Simulation summary

transition-state theory on HSE06-D3(BJ)//r2SCAN+rVV10 run on hydroxylated α-cristobalite SiO2(101) (single silanols, 4.9 OH/nm²), reaction O-Si(OEt)3* + NH2 → O-Si(OEt)2(OCHMe)* + NH3 (hydrogen abstraction by a radical; following O-H* + Si(OEt)4 → O-Si(OEt)3* + EtOH; the grafted Si is bonded to one O of the surface), 1.63 nm² surface cell (remark: not checked against measurements; depends by tenths of an eV on whether the radical is hydrogen-bonded; depends on whether the radical takes a hydrogen bond) finished: log10 of the rate of crossing the barrier in s⁻¹ (from the gas at 1 Torr, per free site, 100 °C) = 2.1, log10 of the rate of crossing the barrier in s⁻¹ (from the gas at 1 Torr, per free site, 200 °C) = 2.3, log10 of the rate of crossing the barrier in s⁻¹ (from the gas at 1 Torr, per free site, 300 °C) = 2.5, log10 of the rate of crossing the barrier in s⁻¹ (from the gas at 1 Torr, per free site, 400 °C) = 2.6, log10 of the rate constant of crossing the barrier in s⁻¹ (from the adsorbed state, 100 °C) = 8.6, log10 of the rate constant of crossing the barrier in s⁻¹ (from the adsorbed state, 200 °C) = 9.0